Simulation summary

When the band of the O-H stretch of weakly hydrogen-bonded OH bonded to Si (mixed with the O-H stretch of hydrogen-bonded OH bonded to Hf; one mode per cell) at the reacting site after the step O-HfBr3* + H2O → O-HfBr2(OH)* + HBr (earlier: HfBr4 binds at O-H and loses Br as HBr) on OH-terminated α-cristobalite SiO₂(101) with 4.9 single Si-OH groups per nm² (cell area 1.6 nm²) is calculated with PBEsol (remark: the product may have lower forms), the mean length of the stretching bonds is 0.988 Å.